Simulation summary

[r2SCAN+SOC] CaMgO2 (Pmmn, orthorhombic) (remark: doubtful): electron effective mass = 0.93 m_e
[r2SCAN+D3(BJ)] CaBeP2Te3Se3 (P1, triclinic): electron effective mass = 0.74 m_e
[PBEsol] Ta4Ir5P5 (I-4, tetragonal), at a pressure of 2 GPa (remark: doubtful): electron effective mass = 0.37 m_e
[PBEsol+D3(BJ)+SOC] Ca2AsI (P3m1, trigonal), strained +1.12% in shear between [0001] and [1-100] (remark: doubtful): electron effective mass = 0.75 m_e
[rMS-RPBEl] Al6MoO12 (R-3, rhombohedral) (remark: doubtful): electron effective mass = 6.35 m_e
[AM05] cubic ScPb2TaO6 (Fm-3m), at 3 GPa: electron effective mass = 0.27 m_e
[r2SCAN] BAl4P4As (I-4, tetragonal): electron effective mass = 0.32 m_e
[LDA] C6H6Ga2F2O4 (P-1, triclinic): electron effective mass = 1.18 m_e